First-principles data

- monoclinic AsLaSmTe (P21/m, No. 11): DFT (PBE) (remark: 4f moments left out) net magnetization 0.00 Bohr magnetons per atom
- orthorhombic Ca2O4Zr (Cmc21, No. 36): DFT (r2SCAN) net magnetization 0.00 Bohr magnetons per atom
- inverse spinel Fe2MgO4 (Imma, No. 74): r2SCAN+U net magnetization 0.00 Bohr magnetons per atom; vs observed: Fe2MgO4 (spinel, Fd-3m): saturation moment per atom = 0.157 μB
- RbNaTiO3 (C2/c): DFT (r2SCAN) net magnetization 0.00 Bohr magnetons per atom